Relaxed structures from a DFT study of La on Zr's site next to Y on Zr's site in ZrSiO4 (I41/amd)

They can include metastable forms, forms that only their symmetry keeps from distorting, and reference structures, such as a clean host or a free molecule. Many lattices were held, and may come from another functional. Learned potentials proposed many of the starting structures, and made any amorphous part.

A supercell with the defect (1 La, 120 O, 30 Si, 1 Y and 28 Zr atoms, net moment 2 μB), relaxed in HSE06:
180
Lattice="-9.9342 3.3114 -8.982 3.3114 9.9342 8.982 9.9342 -3.3114 -8.982" pbc="T T T"
O 0.017 0.601 -16.832
Si 0.01 1.749 -15.707
O -1.21 1.681 -14.629
O 1.214 1.697 -14.611
Zr -3.29 1.649 -14.22
O 3.346 -0.387 -13.659
O -0.02 3.768 -13.141
Zr 0.009 1.669 -12.71
O -4.525 1.668 -12.305
O -2.084 1.654 -12.3
O 2.093 1.707 -12.271
O 2.085 4.94 -11.705
Zr 6.636 -1.664 -11.223
Si -3.303 1.665 -11.233
Si 3.32 1.68 -11.213
Zr -0.019 4.977 -11.236
O -6.604 2.879 -10.909
O 0.012 0.454 -10.785
O 0.012 2.887 -10.796
O 3.337 7.01 -10.345
O 3.325 0.43 -10.165
O -3.277 2.878 -10.149
O 3.325 2.878 -10.086
Zr 3.306 5.002 -9.889
Si 6.635 1.638 -9.738
Si 0.041 1.67 -9.724
Zr -3.313 4.966 -9.728
O 5.385 4.905 -9.356
O 5.408 -1.668 -9.291
O 7.841 -1.661 -9.326
O -5.406 4.952 -9.32
O -1.21 4.978 -9.308
O 1.227 4.966 -9.343
O 5.408 1.626 -8.673
O 1.251 1.635 -8.643
O -1.174 1.679 -8.638
O 1.046 8.274 -8.613
Zr 3.361 1.515 -8.269
Si 6.636 -1.67 -8.232
Zr -3.209 1.662 -8.21
Si -6.622 4.995 -8.232
Si 0.019 4.977 -8.243
La 3.31 8.24 -8.204
O 3.349 5.809 -7.911
O 3.314 -0.485 -7.826
O -3.293 3.743 -7.815
O -3.335 6.165 -7.814
O 3.084 3.455 -7.461
O 6.649 -0.451 -7.156
O 6.577 3.681 -7.185
O 0.033 3.757 -7.167
O -6.632 6.239 -7.192
O -6.614 3.83 -7.118
O 6.586 6.086 -7.128
O -0.001 6.18 -7.148
Zr 6.654 1.634 -6.733
Zr 0.023 1.683 -6.733
Si -3.32 4.955 -6.733
Zr -0.046 8.277 -6.725
Si 3.272 4.869 -6.625
O -4.405 1.656 -6.374
O 4.582 1.567 -6.319
O -2.011 1.663 -6.293
O 2.162 1.721 -6.323
O 8.717 1.693 -6.306
O -2.12 8.249 -6.332
O -4.551 8.258 -6.318
O 4.492 8.242 -6.137
O 1.967 8.253 -6.135
O -2.099 4.952 -5.662
O 8.711 4.969 -5.655
O 4.508 4.94 -5.606
O -4.528 4.966 -5.648
O 2.066 5.032 -5.583
Si -3.329 8.254 -5.252
Si -3.257 1.657 -5.241
Si 3.397 1.669 -5.228
Si 9.934 1.676 -5.234
Zr -6.624 4.961 -5.24
Zr -0.028 4.988 -5.222
Zr 6.617 4.965 -5.233
Si 3.243 8.279 -5.143
O -6.637 7.06 -4.865
O 6.65 0.426 -4.811
O 0.064 0.47 -4.839
O 0.029 2.895 -4.835
O 6.617 2.864 -4.821
O -0.078 7.056 -4.786
O -0.059 9.509 -4.797
O 6.665 7.006 -4.686
O 3.301 0.439 -4.198
O -3.305 2.87 -4.163
O 3.361 2.886 -4.164
O 9.935 2.887 -4.154
O -3.304 7.045 -4.164
O -3.317 9.479 -4.196
O 3.269 7.068 -4.058
O 3.272 9.514 -4.087
Si -6.63 8.274 -3.801
Si 0.025 1.683 -3.749
Si 6.627 1.65 -3.743
Zr -3.321 4.953 -3.742
Zr 3.302 4.995 -3.681
Zr 9.922 4.972 -3.748
Si -0.026 8.287 -3.73
Si 6.631 8.273 -3.684
O 5.389 4.945 -3.31
O 7.836 4.918 -3.309
O -5.395 5.027 -3.297
O -1.232 4.955 -3.319
O 1.202 4.974 -3.297
O 5.405 1.636 -2.672
O -1.208 1.687 -2.693
O 1.244 1.716 -2.682
O 7.836 1.662 -2.657
O -5.406 8.236 -2.732
O -1.237 8.293 -2.643
O 1.188 8.29 -2.647
O 5.403 8.272 -2.617
O 7.852 8.264 -2.608
Zr 3.315 1.674 -2.252
Zr -3.31 8.242 -2.268
Si 6.609 4.943 -2.247
Si -0.02 4.974 -2.235
Zr 3.3 8.295 -2.209
O -3.32 10.35 -1.927
O -3.313 3.736 -1.832
O 9.916 3.75 -1.836
O 3.299 3.76 -1.813
O -3.291 6.167 -1.829
O 3.3 6.194 -1.792
O 9.897 6.179 -1.838
O 6.58 3.727 -1.168
O -0.013 3.763 -1.157
O -0.028 6.2 -1.169
O 6.593 6.165 -1.178
O 0.011 10.387 -1.162
Si -3.224 11.581 -0.91
Zr 0.012 1.678 -0.754
Si 9.833 4.964 -0.757
Zr 6.628 8.228 -0.758
Si 3.29 4.974 -0.732
Zr -0.022 8.284 -0.745
O 2.109 1.669 -0.351
O -2.122 8.282 -0.331
O 2.085 8.303 -0.321
O 4.529 8.289 -0.314
O -1.963 11.553 0.108
O -2.093 4.954 0.327
O 2.071 4.994 0.332
O 4.506 4.976 0.335
O 8.599 4.956 0.289
O -4.274 11.598 0.291
Zr 6.579 4.936 0.747
Si -3.349 8.23 0.742
Zr -0.008 5.002 0.751
Si 3.307 8.298 0.75
O 0.006 2.984 1.21
O 6.622 7.025 1.154
O -0.025 7.087 1.161
O 0.009 9.511 1.162
O 3.299 7.082 1.821
O 9.934 7.057 1.839
O 3.323 9.52 1.825
Zr 3.292 4.977 2.233
Si 6.634 8.229 2.229
Si -0.013 8.297 2.243
Y -3.295 11.581 2.363
O 1.216 5.011 2.676
O 1.211 8.297 3.303
O 5.41 8.262 3.284
O 7.848 8.263 3.304
Zr 3.302 8.292 3.711
O 3.309 6.197 4.138
O 0.021 10.375 4.817
Zr 6.625 8.266 5.162
O 2.089 8.308 5.597
O 4.54 8.294 5.573
Si 3.324 8.314 6.65
O 3.348 9.565 7.663
